Simulation summary

## aq. reaction producing GeH(GeH3)2(ONH2) + GeH4 from NH2OH + GeH(GeH3)3, 1 molar in pure water, molecules treated as undissociated, explicit solvent omitted
r²SCAN-D4/SMD//B3LYP-D4 results
remark: checked against only a few measurements
Gibbs energy of reaction at 25 °C: 18.1 kJ/mol

## β-Ga2O3 [C2/m], Be on Ga's site next to Cl on O's site, charge 0, on the Ga site with 4 O at 1.84 to 1.87 Å and the O site with 3 Ga at 1.84 to 1.94 Å
DFT-r2SCAN results
remark: such values missed their lab check, which had only other elements
initial-state Ga 2p binding-energy shift from the perfect crystal (mean over 2 atoms 3.0 Å from the defect's centre, the lower in value of 2 sorts there): -0.03 eV
initial-state Ga 2p binding-energy shift from the perfect crystal (one atom 3.0 Å from the defect's centre, the higher in value of 2 sorts there): 0.41 eV
initial-state Ga 2p binding-energy shift from the perfect crystal (one atom 3.1 Å from the defect's centre): 0.41 eV

## dication [Zr(C2H4NO2)(C2H5NO2)(OH)(H2O)3]²⁺ in water, pentagonal bipyramidal, singlet, ligand bound by 1 amine N and 2 carboxyl O, protonated at amine N; ligand, in any protonation state: glycinate
ωB97M-V/SMD//B3LYP-D4 with 12 explicit outer waters results
total intrinsic atomic orbital charge on the outer waters: 0.40 e

## FeCl2(10-14), top Fe atom (originally bonded to 5 Cl) carrying 1 NH3, periodic surface cell, 1.50 nm² in area
r²SCAN+rVV10 results
Bader charge of the Fe atom: 1.34 e
total Bader charge of the ligands: 0.11 e
outward displacement of the Fe atom: 0.26 Å
length of the Fe atom's shortest bond to the surface: 2.38 Å
number of the Fe atom's remaining bonds to the surface: 5

## α-quartz SiO2(10-10) surface with 7.6 vicinal silanols/nm², band of the bend of OH bonded to Hf and Si (mixed with the Si-O stretch of O bonded to Hf and Si; the higher in wavenumber of 2 such; one mode per cell) at the reacting site after the step O-H* + HfCl4 → O-HfCl3* + HCl, computational cell 1.3 nm² in area
DFT-PBEsol results
remark: not checked against measurements; the product may have lower forms
infrared intensity (per cell, field normal to the surface): 200 km/mol

## a-In–Ga–Zn–O with cation ratio In:Ga:Zn = 1:1:2, Zn atom (bonded to 4 O; 2.98 Å from the defect) at an O vacancy holding two H (charge +2; as one H on metal and a hydroxyl; the missing O was bonded to 1 In, 1 Ga and 2 Zn; nearest metals Zn at 2.0 Å, Zn at 2.0 Å, In at 2.2 Å, Ga at 2.4 Å and Zn at 3.4 Å)
HSE06 on r²SCAN geometries results
remark: such values missed their lab check; a learned potential made the glass
quadrupole coupling C_Q of ⁶⁷Zn: -18.5 MHz

## a free-standing (11-20) film of 6 cation layers cut from α (corundum, R-3c) Al2O3, indexed on a 4.8 × 4.8 × 13.0 Å cell, with 1 × (O replaced by 2 Cl) on each face per 36 Å² cell
r²SCAN+rVV10 results
remark: not checked against measurements
effective coordination number in cation layer 1 (counted from the surface, mean of both faces): 4.7
effective coordination number in cation layer 2 (counted from the surface, mean of both faces): 5.5
effective coordination number in cation layer 3 (counted from the surface, mean of both faces): 5.8

## β-Si3N4 (0001) surface without adsorbates, Ga atom (in C2H5Ga; bonded to C, and to 3 N of the surface) of reacted GaEt3 (split into C2H5Ga (on N) and 2 × C2H5 (on Si)), at a coverage of 0.67/nm²
HSE06 ΔSCF on r²SCAN+rVV10 geometries results
remark: not checked against measurements; the surface is metastable, as it has a lower form; other products may be lower
core-level Ga 2p3/2 binding-energy shift (relative to Ga bonded to 3 C in gaseous GaEt3): 0.22 eV

## monoclinic HfO2 [P21/c], S on O's site next to interstitial H, in its lowest form at each charge
DFT-HSE06 results
remark: not checked against measurements
lowest principal value of the elastic dipole (positive if it expands the crystal) (charge +3, Fermi level at the valence band top): 7.9 eV
middle principal value of the elastic dipole (positive if it expands the crystal) (charge +3, Fermi level at the valence band top): 14.8 eV
highest principal value of the elastic dipole (positive if it expands the crystal) (charge +3, Fermi level at the valence band top): 23.0 eV

## clean tungsten (110) surface, ordered monolayer of the alcohol C10H5F17O (R-OH → RO* + ½ H2, R = 1H,1H,2H,2H-perfluorodecyl), molecular coverage 3.54 nm⁻², 1 per periodic cell
rev-vdW-DF2 results
number of gauche bonds in the tails: 0 per cell
mean number of bonds to the surface: 3 per molecule
mean bond length from the molecule's O to the surface's W: 2.20 Å

## a-In–Ga–Zn–O with cation ratio In:Ga:Zn = 4:1:1, O atom (bonded to 2 In and 1 Ga; 3.93 Å from the defect) at interstitial H (charge -1; as a hydroxyl; nearest metals Ga at 2.5 Å, Ga at 2.5 Å, In at 2.6 Å, In at 2.7 Å and In at 2.8 Å)
LAK on r²SCAN geometries results
remark: such values missed their lab check; a learned potential made the glass; the structure isn't a minimum in HSE06; metals trap two of the electrons, and in HSE06 such forms are almost never as stable as charge +1
quadrupole coupling C_Q of ¹⁷O: 3.93 MHz

## bixbyite In2O3(111) with a bridging hydroxyl coverage of 3.4 OH/nm², reaction OH* + H2S → SH* + H2O (surface group's replacement), slab model with a 1.78 nm² lateral cell
RPBE//r²SCAN+rVV10 results
remark: not checked against measurements; the product isn't quite the equation's
reaction energy (from the separated reactants to the separated products): -0.45 eV
reaction energy (from the separated reactants to the adsorbed products, before desorption): -0.29 eV
desorption energy of the gaseous product: -0.16 eV

## gaseous dibromosilane (SiH2Br2), Br atom (bonded to Si; one of 2 alike), gas phase, single molecule
all-electron r²SCAN ΔSCF on r²SCAN+rVV10 geometries results
core-level Br 3d5/2 binding-energy shift (relative to Br bonded to H in gaseous HBr): -0.87 eV

## trigonal LiNbO3, Pt_Li
G₀W₀@r²SCAN + r²SCAN relaxation energies results
remark: spin-orbit coupling matters here, and is left out; less sure for a partly filled d or f shell; an unsure finite-size correction; the host's gap is unsure; not converged with the cell's size; not checked against measurements
transition level above valence band (+4/+3): 0.77 eV

## cubic Ir [Fm-3m, cubic], interstitial carbon paired with off-centre substitutional fluorine on the iridium site, 108 atoms in the defect-free supercell
RPBE on rescaled r²SCAN geometries results
remark: not checked against measurements; may include binding to the vacancy beside F; the interaction reaches far, so further shells and periodic images may matter
binding energy (of the most stable configuration found, positive if they attract): 1.226 eV

## 3-atom Re nucleus on a Cu(100) substrate, not reacted with the substrate
r²SCAN+rVV10 results
remark: this method missed its lab check
energy of the heaped or upright form less the flat-lying form: 1.12 eV